According to DFT-PBEsol, CoMgO3(10-11) surface (space group R-3, No. 148) (8.1 Å thin film) has a vacuum work function of 4.77 eV. According to TM, a (001)-oriented film of In2ZnSc (film thickness ca. 7 Å, {0001} surface in the underlying hexagonal setting) has a vacuum work function of 3.96 eV. At the hybrid DFT (HSE06) level, PdLaMg2(010) surface (space group Cmcm, No. 63) (10.4 Å thin film) shows a vacuum work function of 2.76 eV. According to DFT (r2SCAN), a (10-10) film of CsVMo2O8 (about 15 Å thick, with Cr for the outermost Mo) has a vacuum work function of 5.23 eV. According to DFT-PBEsol, TaSi2C3(11-20) surface (space group P3m1, No. 156) (8.5 Å thin film) has a vacuum work function of 4.40 eV. At the DFT-PBEsol level, the (100) surface of Pt2NiZn (space group I4/mmm) (3.9 Å film) shows a vacuum work function of 5.13 eV. According to rev-vdW-DF2, the (11-20) surface of SrCa8Pd6 (space group R-3) (8.6 Å film) has a vacuum work function of 2.97 eV. According to HISS, Fe4YAs2(100) surface (space group P42/mnm, No. 136) (7.1 Å thin film) (remark: doubtful) has a vacuum work function of 4.61 eV. According to DFT (r2SCAN), a (100)-oriented film of SnZnCo (≈10-Å-thick layer with the outermost Co substituted by Cu, indices in the ordered crystal's lattice basis) has a vacuum work function of 4.59 eV. According to hybrid DFT (HSE06), Sn2Al3PtCa3(10-10) surface (space group P-62m, No. 189) (12.5 Å thin film) has a vacuum work function of 3.33 eV. At the MS0 level, Al2Ga3Y(10-10) surface (space group P-3m1, No. 164) (3.9 Å thin film) shows a vacuum work function of 4.32 eV. According to DFT (r2SCAN), Ni4Pd3Co2(001) surface (space group C2/m, No. 12) (16.5 Å thin film) has a vacuum work function of 4.78 eV. According to DFT-PBEsol, MnMoNbTa(110) surface (space group P4mm, No. 99) (13.2 Å thin film) has a vacuum work function of 4.57 eV. At the hybrid DFT (HSE06) level, Ag4ScY(110) surface (space group P4/mmm, No. 123) (10.1 Å thin film) shows a vacuum work function of 3.77 eV. According to r2SCAN+SOC, Ru4WTa5(110) surface (space group P4/mmm, No. 123) (9.0 Å thin film) has a vacuum work function of 4.65 eV. At the HISS level, the (11-20) surface of Hf4BiAsP2 (space group P-6m2) (5.6 Å film) shows a vacuum work function of 4.06 eV. According to DFT-PBEsol, a (010)-oriented film of CrMo (~11 Å slab cut parallel to {110} of the cubic parent structure, with V occupying the outermost Cr sites) has a vacuum work function of 4.77 eV. According to HISS+SOC, PtIrSi(110) surface (space group F-43m, No. 216) (6.0 Å thin film) has a vacuum work function of 5.29 eV. According to HSE03, Pd6Ge2As(10-10) surface (space group P-62m, No. 189) (11.9 Å thin film) has a vacuum work function of 4.65 eV. At the LDA+SOC level, UPS(100) surface (space group P4/nmm, No. 129) (3.7 Å thin film) shows a vacuum work function of 4.51 eV. According to optB86b-vdW, AgAuMgBa(11-20) surface (space group R3m, No. 160) (9.5 Å thin film) has a vacuum work function of 3.33 eV. At the HISS level, Ni2RuW2Si4(11-20) surface (space group P3m1, No. 156) (3.9 Å thin film) shows a vacuum work function of 4.66 eV. According to rev-vdW-DF2, the (001) surface of BaPtAl2 (space group Cmcm) (3.7 Å film) has a vacuum work function of 3.47 eV. At the r2SCAN+rVV10 level, Mo4Ti(0001) surface (space group R-3m, No. 166) (13.6 Å thin film) shows a vacuum work function of 4.02 eV. According to DFT (r2SCAN), the (100) surface of Lu2Cu2In (space group P4/mbm) (7.2 Å film) has a vacuum work function of 3.42 eV. According to optB86b-vdW, a Mo_Se^{×} center (next to 2 Mo and 1 Pt) in a sheet of MoVPtSe6 (calculated in a cell of 27 atoms) (remark: doubtful) has a vacuum work function of 5.36 eV. According to hybrid DFT (HSE06), a (110)-oriented film of FeLiCs2Cl6 (about 14 Å thick, with iodine in place of the outermost chlorine) has a vacuum work function of 5.54 eV. At the hybrid DFT (HSE06) level, a (001) film of CoNi2 (about 12 Å thick ({111} on the underlying cubic axes), with Fe for the outermost Ni) shows a vacuum work function of 4.41 eV. According to SOGGA, NiPdIr2(11-20) surface (space group R-3m, No. 166) (5.4 Å thin film) has a vacuum work function of 5.08 eV. According to hybrid DFT (HSE06), Al5TaTi4(110) surface (space group P4/mmm, No. 123) (5.9 Å thin film) has a vacuum work function of 4.19 eV. At the rev-vdW-DF2 level, the (001) surface of Ta3Nb8 (space group C2/m) (6.2 Å film) shows a vacuum work function of 4.07 eV. According to DFT-PBEsol, PdIrSi2(010) surface (space group Pmc21, No. 26) (6.1 Å thin film) has a vacuum work function of 4.37 eV.